{"formula": "monoclinic cobalt lead iodide CoPb2I6", "sg": "C2/m, #12", "xc": "rVV10", "atomic volume [Å³ per atom]": 39}
{"formula": "NbWMoSi6", "sg": "Fmm2", "xc": "DFT-PBEsol", "atomic volume [Å³ per atom]": 14}